DFT results

Q: What does hybrid DFT (HSE06) give for triclinic AgMnInS3 (No. 1) (+1% (001) biaxial strain)?
A: The maximum local spin moment is 4.447 μ_B, the strain energy is 1.255 meV atom⁻¹ and the mean in-plane normal stress in the tension-positive convention is 0.840 GPa.

Task: estimate the DFT (PBEsol) result for trigonal PbCdSTe (No. 156).
Answer: effective mass of electrons 0.37 mₑ

Task: estimate the rVV10 result for monoclinic TeSe2 (No. 5) (-1% axial strain in the [010] direction) (remark: doubtful: it relaxed to a cell whose proportions differ from the given one's by over 8%).
Answer: strain energy 0.234 meV atom⁻¹ and σ (uniaxial, tension positive) -0.232 GPa

Q: What does DFT (r2SCAN) give for orthorhombic RbHS (No. 63) (pressure: 3 GPa, input structure: Ama2)?
A: The lowest optical phonon frequency at Γ (imaginary shown as negative) is 53.91 cm^-1, the average ε∞ is 3.058 and the static refractive index n(0) averaged over directions is 1.749.

Q: What does MS-B86bl give for tetragonal Ga4NSbPAs (No. 82)?
A: The volume per atom is 20 Å3/atom.

Q: What does DFT (PBEsol) give for tetragonal Zr2Nb2Cu (No. 139) (remark: without LO-TO splitting)?
A: The maximum zone-center phonon frequency (no LO-TO splitting) is 220 cm^-1.

Q: What does DFT (PBEsol) give for triclinic Cs2HgPo2 (No. 2)?
A: The cell parameter a is 5.287 Å, the unit-cell parameter b is 5.839 Å, the cell length c is 8.934 Å, the D_calc is 5.717 g cm⁻³, the avg. NN distance rNN is 3.204 Å and the average distance d_avg from Hg to the 2 nearest atoms is 2.715 Å.

Task: estimate the PET-MAD-S 1.6 (machine-learned potential) result for monoclinic InSbV2O8 (No. 3).
Answer: polycrystalline shear modulus in the Voigt-Reuss-Hill approximation 15.77 GPa, VRH-averaged elastic modulus E 33.25 GPa, ν (Hill average) 0.054, vL (polycrystal) 3.136 km/s, polycrystalline transverse sound velocity 2.153 km/s and Debye temperature from elastic wave velocities 261.7 K